Calculated properties

DFT (PBE) run on SnGe4Si (P3m1), (11-20) in-plane biaxial strain of -1.5% finished: E_strain = 4.425 meV/atom, direction-averaged in-plane stress σip (positive for tension) = -1.995 GPa
PET-OMat-S (machine-learned potential) run on Au2Cs2Br5Cl (Fmm2), (001) in-plane biaxial strain of +3% finished: mean atomic volume = 38.8 Å^3/atom
DFT (PBEsol) run on VNaKF6 (F-43m), (001) in-plane biaxial strain of +2% finished: N(E) within ~0.2 eV of EF = 0.823 states/eV per atom, spin polarisation of the electronic states near the Fermi level = 100 %, maximum site-projected spin moment = 0.946 μ_B, E_strain = 1.991 meV/atom, direction-averaged in-plane stress σip (positive for tension) = 1.405 GPa
PET-OMat-S+D3(BJ) (machine-learned potential) run on MgMnTe2 (P3m1) (remark: not the ground state) finished: Voigt–Reuss–Hill shear modulus = 9.51 GPa, Hill Young's modulus EH = 26.41 GPa, elastic stiffness c11 = 54.94 GPa, elastic stiffness c12 = 37.04 GPa, elastic stiffness c13 = 28.03 GPa, elastic stiffness c33 = 57.54 GPa
DFT (PBEsol) run on zinc-blende InAs, ε_[111] = -1.5%, uniaxial finished: lowest Γ-point phonon frequency excluding acoustic modes (imaginary reported as negative) = 210.3 cm^-1
PET-MAD-S 1.6 (machine-learned potential) run on Al3As2Sb (P3m1) finished: mean atomic volume = 25.0 Å^3/atom
PBE+D3(BJ) run on Sc2F3Br3 (R3) finished: calculated energy gap = 3.03 eV
DFT (PBE) run on NbSi2C3 (P3m1) finished: mean atomic volume = 11.8 Å^3/atom